We ran PBE+D3(BJ) on an isolated sheet of TiSnS4 (space group P2/m, #10) (2L) (remark: doubtful) and found that its work function φ is 6.37 eV.